Calculated properties

1. V3Mn3Sn2 (Pm): MACE-MPA-0 (machine-learned potential) formation energy 0.0 eV/atom
2. ordered Ga0.25Al0.75Sb (Pmm2, #25): PBEsol formation energy 0.1 eV/atom
3. Heusler SnCo2Zr (Fm-3m, #225): vdW-DF-C09 formation energy -0.4 eV/atom
4. LiInSe2 (LISe) (P3m1, #156): r2SCAN formation energy -1.0 eV/atom
5. InMgLa6C2 (P4/mmm, #123): AM05 formation energy -0.2 eV/atom
6. Cd3B2Ge3C2 (P-6m2, #187): PBE formation energy 0.9 eV/atom
7. AlGaIn2O6 (R3, #146): PBE+D3 formation energy -2.0 eV/atom
8. Au2ZnSnS4 (I-4): SevenNet-0 (machine-learned potential) formation energy -0.2 eV/atom
9. Cr3Si-type RhNb3: PET-MAD-S 1.6 (machine-learned potential) formation energy -0.3 eV/atom
10. In2TlAlSb4 (P-4m2): PBE formation energy -0.1 eV/atom
11. PdTa (P4/nmm, #129): PET-OMAD-S (machine-learned potential) formation energy -0.4 eV/atom
12. Ru2PbSrO6 (P4/mmm, #123): PBE formation energy -1.4 eV/atom